Calculated properties

[ΔSCF r2SCAN] NV⁻ in 3C-SiC with cap Ge+Ge+Ge at (−2, −2, +1.5)% strain: zero-phonon transition energy = 1.151 eV
[ΔSCF with r2SCAN (spin-purified singlet)] carbon-substituted h-BN (B sites (-1,-2), (0,0) and N sites (-1,-2), (0,-1)): zero-phonon transition energy = 3.246 eV